First-principles data

Crystal & Space group & System & Method & Remark & Result & measured \\
\hline
Cd1 Cl2 O2 Pb1 Sn1 & Cm & - & BEEF-vdW & - & V/N 24 Å³ per atom & - \\
C1 O2 & C2 & (001)-plane biaxial strain: -1% & DFT-r2SCAN & - & frequency of the lowest Γ-point optical mode (negative values denote imaginary frequencies) 154.3 cm-1; one-third of the trace of the high-frequency dielectric tensor 2.695; static refractive index n(0) averaged over directions 1.642 & unstrained C1 O2 (solid, Pa-3): refractive index 1.41 (at 589 nm) \\
Rh3MgIn2 & P-3m1 & - & DFT-r2SCAN & - & enthalpy of formation -0.6 eV/atom & - \\
Be2 Se3 Te1 Zn2 & Pm & +2% biaxial strain parallel to (100), zero out-of-plane strain & r2SCAN+SOC & - & calculated energy band gap 1.8 eV & - \\
Ga1 S1 & C2/m & - & HSE06+D3(BJ) & without LO-TO splitting & highest-frequency Γ mode without LO–TO splitting 387 cm-1 & Ga1 S1 (β, P63/mmc): highest zone-centre phonon 357.6 cm⁻¹ (298 K, A1g mode, Raman) \\
As2 O1 S1 Se1 & P1 & - & DFT-HSE06 & doubtful: the cells may differ in a second way, such as a distortion that only some of them made, so their differences needn't come from the stated change & calculated energy band gap 2.5 eV & - \\
Ti3Mn2Fe & P4/mmm & -1.5% biaxial strain in the (001) plane & DFT-PBEsol & - & V/N 12 Å³ per atom & - \\
Hf1 O8 Ti1 Zr2 & Cmm2 & - & B3PW91 & - & calculated energy band gap 4.5 eV & - \\
CdAlBiTe & R3m & - & DFT-PBEsol & - & frequency of the lowest Γ-point optical mode (negative values denote imaginary frequencies) 29.88 cm-1; lattice thermal conductivity (κ$_{xx}$ + κ$_{yy}$ + κ$_{zz}$)/3 at 300 K 6.113 W m⁻¹ K⁻¹; lattice thermal conductivity perpendicular to the c axis at 300 K 6.151 W m⁻¹ K⁻¹; lattice contribution to the c-axis thermal conductivity at 300 K 6.038 W m⁻¹ K⁻¹; direction-averaged lattice contribution to the thermal conductivity at 300 K with every element isotopically pure 6.192 W m⁻¹ K⁻¹ & - \\
ordered Mg$_{0.6}$Zn$_{0.4}$S & R3m & - & DFT-PBEsol & - & V/N 21 Å³ per atom & - \\
Al2 C1 N2 O2 & P6$_3$/mmc & - & SevenNet-l3i5 (machine-learned potential) & doubtful: the cell is unstable against strain in DFT & elastic stiffness coefficient c$_{11}$ 175.1 GPa; elastic stiffness coefficient c$_{12}$ 196.7 GPa; elastic stiffness coefficient c$_{13}$ 17.02 GPa; elastic stiffness coefficient c$_{33}$ 51.38 GPa; elastic stiffness coefficient c$_{44}$ 11.94 GPa & - \\
C1 Cu1 Nb2 & R$\bar{3}$m & - & DFT-r2SCAN & - & frequency of the lowest Γ-point optical mode (negative values denote imaginary frequencies) 103.2 cm-1 & - \\
Ca1 O1 S1 Zn1 & P6$_3$mc & - & DFT-HSE06 & - & calculated energy band gap 4.1 eV & band gap 3.7 eV (hexagonal) \\
Nb2 O6 Pb1 & C2/m & - & DFT-PBEsol & - & frequency of the lowest Γ-point optical mode (negative values denote imaginary frequencies) 54.57 cm-1; one-third of the trace of the high-frequency dielectric tensor 5.252; lattice thermal conductivity (κ$_{xx}$ + κ$_{yy}$ + κ$_{zz}$)/3 at 300 K 2.305 W m⁻¹ K⁻¹; direction-averaged lattice contribution to the thermal conductivity at 300 K with every element isotopically pure 2.308 W m⁻¹ K⁻¹; static refractive index n(0) averaged over directions 2.292 & Nb2 O6 Pb1 (changbaiite, R3m): refractive index 2.485 (at 589 nm, in the basal plane) \\
Au3 Mg2 Sb1 & P$\bar{3}$m1 & cell parameters taken from Mg$_2$Ir$_3$Sb & optPBE-vdW & - & average DOS within approximately ±0.2 eV of the Fermi level 0.289 states/eV per atom & - \\
Ag2 F1 Li1 O4 S1 & P$\bar{4}$2m & - & TPSS & - & hole effective mass (harmonic mean over directions) 1.296 m0 & - \\